DFT results

When BSi3 (I-42d) (no spin) is calculated with r2SCAN meta-GGA, the volume is 16.0 Å³/atom.
We ran r2SCAN meta-GGA on AcGa4Ir2 (Pnma) and found that its volume is 19.1 Å³/atom.
When In4S5Se (Pmmn) is calculated with r2SCAN+rVV10, the volume is 24.3 Å³/atom.
When Hf5MgN6 (C2/m) is calculated with r2SCAN meta-GGA, the volume is 11.4 Å³/atom.
When Hf2Ni3Si4 (Cmce) is calculated with r2SCAN meta-GGA, the volume is 13.3 Å³/atom.
When Ag18In9Al8BO36 (P-3m1) is calculated with r2SCANh, the volume is 12.6 Å³/atom.
We ran r2SCAN meta-GGA on GeNi6Ti (P4/mmm) and found that its volume is 11.2 Å³/atom.
We ran r2SCAN meta-GGA on Cu2GeSe2Te (Imm2) and found that its volume is 23.2 Å³/atom.